PBE0-D3(BJ)//ωB97X-D3(BJ) gives the protolytic ligand exchange Ir(acac)(CO)2 + PH3 → Ir(PH2)(CO)2 + Hacac in the gas phase (Hacac: acetylacetone (enol), acac: acetylacetonate) (remark: the same calculation in ωB97M-V missed its lab check on transition metals' reaction enthalpies) a reaction enthalpy at 298 K of 127.5 kJ/mol.
LC-ωPBE-D3(BJ)/SMD//B3LYP-D4 gives the hydrolysis of the Ge-Ge bond in GeH2(GeH3)-GeH3 (a cluster model of germanium) in aqueous solution (direct reaction in pure water with 4 more waters included explicitly, no intermediate adduct) (remark: this method missed its lab check; in ωB97M-V/SMD it lies below a neighboring minimum, so is no barrier from that side) a Gibbs energy of the second transition state relative to the separated reactants (H transfer, 25 °C) of 168.3 kJ/mol.